{"formula": "diamond-cubic germanium", "case": "C-Si pair (C_Ge–Si_Ge), at the measured lattice, charge 0, atom: Ge with 1 C at 2.12 Å and 3 Ge at 2.50 to 2.51 Å, 2.1 Å from the defect", "xc": "DFT (r2SCAN)", "net Bader charge on Ge in the ground state [e]": 0.32, "change in Ge Bader charge relative to the perfect crystal [e]": 0.32}